Simulation summary

* Pr$_{24}$Mg$_7$Hf in P4/mmm, #123: DFT-r2SCAN (remark: 4f moments left out) net spin moment 0.00 μB per atom
* Pb2VO2(SeO3)2Cl in P21: DFT-r2SCAN net spin moment 0.00 μB per atom
* WRu$_2$ in I4$_1$/amd, #141: DFT-r2SCAN net spin moment 0.00 μB per atom
* Cu$_2$Al$_2$Se$_3$S in C2, #5: HSEsol net spin moment 0.00 μB per atom
* Tl$_2$Mo$_2$TeO$_9$ in C2/c, #15: r2SCAN+rVV10 net spin moment 0.00 μB per atom
* Hf15SiO32 in P1: DFT-r2SCAN net spin moment 0.00 μB per atom
* LuTi$_8$Nb$_8$Sb$_7$O$_{48}$ in P1, #1: r2SCANh net spin moment 0.00 μB per atom
* TaS$_5$ in Cmcm, #63: r2SCAN+rVV10 net spin moment 0.00 μB per atom
* Zn$_4$Sn$_4$O$_{11}$ in P1, #1: DFT-r2SCAN net spin moment 0.00 μB per atom
* Cu$_2$MgP$_2$S$_6$ in R3, #146: DFT-r2SCAN net spin moment 0.00 μB per atom
* CdSiAsP in Cc: r2SCAN+D4 net spin moment 0.00 μB per atom
* Nb$_5$Si$_2$As in I4/mcm, #140: r2SCAN+rVV10 net spin moment 0.00 μB per atom
* Ag$_3$Sc(PO$_4$)$_2$ in C2/m, #12: r2SCAN+rVV10 net spin moment 0.00 μB per atom
* Cs$_2$SnP$_2$ in Ibam, #72: DFT-HSE06 net spin moment 0.00 μB per atom
* LiPd$_6$As in P4/mmm, #123: DFT-r2SCAN net spin moment 0.00 μB per atom
* Ca$_4$MnO$_5$ in C2/m, #12: r2SCAN+U net spin moment 0.00 μB per atom